First-principles data

| formula | system | functional | remark | adsorption energy (negative if bound) [eV] |
|---|---|---|---|---|
| adsorbed HBr on amorphous SiO2 at an OH coverage of 4.1 groups per nm² | non-dissociative adsorption, θ = 0.69 nm⁻² | ωB97M-V//r2SCAN+rVV10 | the same calculation in r2SCAN+rVV10 missed its lab check; one small patch, and a learned potential made the glass; the surface is metastable, as it has a lower form | -0.35 |